DFT results

[ωB97X-D3(BJ)] SiH(CH3)3 + HCl → SiCl(CH3)3 + H2 (gas-phase protonolysis): interatomic distance R(Si-Cl) of the newly created bond in the first product = 2.08 angstrom, BO_Mayer(Si–Cl) of the new bond in product 1 = 1.09, Hirshfeld charge of Si in the first product = 0.39 e, H–H bond distance (new bond, second product) = 0.76 angstrom, H–H Mayer bond order (newly formed bond, second product) = 1.00
[transition-state theory on r²SCAN+rVV10 (no better than guessing on published processes)] clean Ru(0001) surface versus an a-SiO2 surface with 4.1 OH groups per nm², initial uptake of bis(cyclopentadienyl)ruthenium after the inhibitor (dimethylamino)trimethylsilane (100 Pa; a layer with a one-molecule gap in each cell wherever it stays), precursor at 10 Pa (remark: this method missed its lab check on sticking probabilities; first steps on ideal surfaces, not a film's selectivity; one patch of a glass that a learned potential made; the slab has a lower form; this approach missed its lab check on selectivity; uptake on Ru(0001) may be too high; uptake on SiO2 may be too high): log10 of the Ru(0001)/SiO2 uptake rate ratio at 150 °C = 23.6, log10 of the Ru(0001)/SiO2 uptake rate ratio at 250 °C = 19.8
[HSE06 on r²SCAN+rVV10 geometries] P21/c monoclinic HfO2 with 6.25% Gd and 3.12% Ti cation-site substitution and 1.56% compensating O-site vacancies, stress-free, one quasi-random Hf29Gd2TiO63 cell (remark: not checked against measurements): ΔE relative to the polar Pca2_1 phase = -62.5 meV per formula unit
[LDA] AgNbO3 defect pyrochlore, stress-free (remark: not checked against measurements; functionals give different forms of the defect-pyrochlore cell; the defect-pyrochlore cell's phonons weren't tested): E_rel (perovskite reference) = 250.8 meV per formula unit
[r²SCAN+rVV10] one Ni atom on free-standing monolayer 1H-MoS2 with one S vacancy in the upper face, at 6% biaxial tension, at the transition state for passing through: sheet deformation energy = 1.37 eV
[r²SCAN+rVV10] amorphous InGaZnO4 surface with an OH density of 6.9 nm⁻², bis(ethylcyclopentadienyl)ruthenium adsorbed on a full inhibitor layer of butanethiol (bound by BuSH + OH* → C4H9S* + H2O; 5.2 per nm²), less one molecule per cell,, 1.16 nm² cell (remark: one patch of a glass that a learned potential made; the slab has a lower form): closest Ru···H contact, Ru of the molecule to H of an inhibitor = 3.00 angstrom, precursor Ru height relative to the top of the undisturbed layer (highest heavy atom) = 1.7 angstrom, Bader charge of the adsorbate = 0.02 e
[r²SCAN] a-In–Ga–Zn–O with cation ratio In:Ga:Zn = 1:4:1, O atom (bonded to 3 Ga; 1.96 Å from the defect) at an O vacancy (charge +2; the missing O was bonded to 3 Ga; nearest metals Ga at 1.8 Å, Ga at 2.1 Å, Ga at 2.3 Å, In at 2.8 Å and Ga at 3.3 Å) (remark: such values missed their lab check; a learned potential made the glass; includes a lasting rearrangement of the glass): electric quadrupole coupling constant C_Q of the O-17 nucleus = 5.50 MHz, quadrupolar asymmetry parameter η_Q = 0.58
[HSE06 on r²SCAN+rVV10 geometries] freestanding (101)-oriented ZrO2 thin film 7 cation layers thick, cut from the ferroelectric orthorhombic Pca2_1 phase, polar axis c, bare (remark: not checked against measurements; it may have no barrier to the lower form; only metastable): ΔE_vac (P+ surface minus P− surface) = -1.56 eV